At the r²SCAN level, the silver lead niobium oxide AgPb$_2$Nb$_3$O$_{10}$ in Imm2 shows a net moment of 0.00 μB/atom.
According to r²SCAN, Ba$_3$Zr$_2$Se$_2$S$_5$ in P4$_2$/mnm has a net moment of 0.00 μB/atom.
According to r²SCAN, ordered CsIn$_{0.5}$Al$_{0.5}$F$_3$ in Fm-3m has a net moment of 0.00 μB/atom.
According to r²SCAN, ZnGe$_3$O$_7$ in P-1 has a net moment of 0.00 μB/atom.
According to r²SCAN, Lu5Si3C in P63/mcm has a net moment of 0.00 μB/atom.
At the r²SCAN level, CaCu3Ti4O12 in Im-3 shows a net moment of 0.00 μB/atom.